Q: What does r2SCAN give for Co$_{3}$Cu (P4/mmm)?
A: The min. optical phonon freq. at Γ (imag. as negative) is 146.8 cm⁻¹.

Q: What does LDA give for MoSi2-type AlAu$_{2}$?
A: The D(E) averaged from about 0.2 eV below to about 0.2 eV above E$_{F}$ is 0.233 states/eV per atom and the average band velocity magnitude at E$_{F}$ is 11.58 10⁵ m/s.

Q: What does vdW-DF2 give for Br$_{6}$Ca$_{2}$Pb (C2/m) (remark: without LO-TO splitting)?
A: The highest-frequency Γ mode without LO–TO splitting is 213 cm⁻¹.

Task: estimate the SevenNet-0 (machine-learned potential) result for BaSrPb2Sb2O (Imm2).
Answer: E$_{form}$ -0.99 eV per atom

Q: What does LDA give for ordered RuGa$_{0.5}$Al$_{0.5}$ (P4/mmm)?
A: The bulk modulus K is 239 GPa.

Q: What does r2SCAN give for Li2O (Pnma) (-1% uniaxial strain along [010])?
A: The maximum first-shell bond length around oxygen is 2.067 Å and the average lateral strain is 0.129 %.

Task: estimate the optB88-vdW result for WNbSi (Pmmn).
Answer: E$_{form}$ -0.30 eV per atom

Q: What does r2SCAN+D3(BJ) give for calcium fluoride (CaF$_{2}$) (P4$_{2}$/mnm) (remark: doubtful: it includes the strain energy of another functional's geometry)?
A: The total energy relative to the CaF₂-type structure is 98.01 meV per atom.